{"formula": "self-trapped holes (a peroxide at charge +2) in amorphous InGaZnO4 of low density (5.53 g/cm³)", "case": "mean over sites at the top of the valence band", "xc": "r2SCAN", "remark": "a learned potential made the glass; not checked against measurements, and a related check on crystals missed", "transition level ε(2+/0) measured down from the CBM [eV]": 1.58, "transition level ε(2+/0) measured from the VBM [eV]": -0.21}
{"formula": "self-trapped holes (a peroxide at charge +2) in amorphous In-Zn oxide (In:Zn = 1:3)", "case": "mean over sites at the top of the valence band", "xc": "r2SCAN", "remark": "a learned potential made the glass; not checked against measurements, and a related check on crystals missed", "transition level ε(2+/0) measured down from the CBM [eV]": 1.08, "transition level ε(2+/0) measured from the VBM [eV]": -0.14}
{"formula": "substitutional fluorine impurity (F_O) in an amorphous oxide of Ga and Zn in the atomic ratio 1:5", "case": "at an O site with original Zn–O bond lengths of 1.89, 1.94, 1.96 and 2.19 Å", "xc": "DD-PBE0", "remark": "a learned potential made the glass; not checked against measurements; one site in one model; the ion has left its site, so it's more like an interstitial near a neutral vacancy", "transition level ε(+/−) measured down from the CBM [eV]": 0.28}
{"formula": "interstitial H in a non-crystalline In-Ga-Zn mixed oxide (In:Ga:Zn = 1:3:6 by moles of metal)", "case": "number of atoms: 154, sample index: 6", "xc": "r2SCAN", "remark": "a learned potential made the glass; not checked against measurements; the RPA puts such levels lower in energy", "(+1/-1) CTL below the CBM (minimum-energy site for each charge, hydridic H only at -1) [eV]": -0.77, "energy of the conduction band minimum relative to the (+1/-1) transition level, between each charge state's most favourable site [eV]": -0.51}
{"formula": "substitutional N at the O site in amorphous In2O3", "case": "at an O site with original In–O bond lengths of 2.06, 2.13, 2.21 and 2.44 Å", "xc": "HSE06", "remark": "a learned potential made the glass; not checked against measurements, and a related check on crystals missed; a single hole may be bound too weakly; one site in one model", "transition level ε(+/0) measured down from the CBM [eV]": 0.02, "transition level ε(0/−) measured down from the CBM [eV]": 0.66, "transition level ε(+/0) measured from the VBM [eV]": 1.86, "transition level ε(0/−) measured from the VBM [eV]": 1.22}
{"formula": "interstitial O2 in amorphous InGaZnO_x (In:Ga:Zn = 2:3:1)", "case": "adjacent to a void, where the 0 charge state is a spin-triplet O2 molecule with one O coordinated to In at 2.56 Å and the other to no cation", "xc": "HSE06", "remark": "a learned potential made the glass; not checked against measurements, and a related check on crystals missed; one site in one model", "transition level ε(0/2−) measured down from the CBM [eV]": 0.67, "transition level ε(0/−) measured down from the CBM [eV]": 0.56, "transition level ε(−/2−) measured down from the CBM [eV]": 0.77}
{"formula": "N occupying the oxygen site in amorphous 1:2:1 In-Ga-Zn oxide", "case": "at an O position whose bonds measured 1.84 and 1.87 Å to Ga and 2.33 Å to Zn before the defect was introduced", "xc": "HSE06 (relaxed in HSE06)", "remark": "a learned potential made the glass; not checked against measurements, and a related check on crystals missed; the RPA puts such levels lower in energy; one site in one model", "transition level ε(+/−) measured down from the CBM [eV]": 0.93}
{"formula": "O interstitial in amorphous In-Ga-O (In:Ga = 3:1)", "case": "where at net charge 0 the defect is a peroxide dumbbell, its two O ends bound to In at 2.23/2.24 Å and 2.07/2.17 Å respectively", "xc": "HISS", "remark": "a learned potential made the glass; not checked against measurements, and a related check on crystals missed; a single hole may be bound too weakly; one site in one model", "transition level ε(0/−) measured down from the CBM [eV]": 0.66, "transition level ε(−/2−) measured down from the CBM [eV]": 1.85, "transition level ε(0/−) measured from the VBM [eV]": 2.55, "transition level ε(−/2−) measured from the VBM [eV]": 1.36}